{"formula": "polar o-Hf0.5Zr0.5O2 with 9.38% of the cations replaced by Mn and 4.69% of the O sites left vacant as compensation", "case": "stress-free, one quasi-random Zr15Hf14Mn3O61 cell", "xc": "r2SCAN+rVV10", "Q_Bader(Mn), mean [e]": 1.52, "Q_Bader(Hf), mean [e]": 2.71, "Q_Bader(Zr), mean [e]": 2.69, "Q_Bader(O), mean [e]": -1.36}
{"formula": "Mn-doped monoclinic ZrO2 (P21/c) with Mn on 9.38% of cation sites and charge-compensating vacancies on 4.69% of O sites", "case": "stress-free, one quasi-random Zr29Mn3O61 cell", "xc": "r2SCAN+rVV10", "Q_Bader(Mn), mean [e]": 1.52, "Q_Bader(Zr), mean [e]": 2.67, "Q_Bader(O), mean [e]": -1.34}
{"formula": "P42/nmc-phase HfO2 whose cation sites are 3.12% Mn and whose O sites are 1.56% vacant, the vacancies compensating the dopant", "case": "stress-free, one quasi-random Hf31MnO63 cell", "xc": "r2SCAN+rVV10", "Q_Bader(Mn), mean [e]": 1.51, "Q_Bader(Hf), mean [e]": 2.74, "Q_Bader(O), mean [e]": -1.37}